First-principles data

ScInGaN3 (P-3m1), Ti substituting for Sc, 1 in 8 / r2SCAN / lattice parameter along the a axis 3.162 Å / lattice parameter c 15.34 Å / mean dopant–neighbour distance over the 6 closest atoms 2.178 Å / change in average atomic volume -0.502 %
Sc2SbS (R3m, No. 160), (11-20) surface, 5.6 Å thick film / HSEsol / average DOS within approximately ±0.2 eV of the Fermi level 0.490 states/eV per atom
KNaPdSe2 (Cmc21, No. 36), (1 1 0) surface, 14.3 Å thick film / HSE06 (remark: doubtful: it includes the strain energy of another functional's geometry) / γ_surf 0.85 J/m^2
CoPt2O6 (P-31m, No. 162) / PBEsol / net magnetization 0.44 Bohr magnetons per atom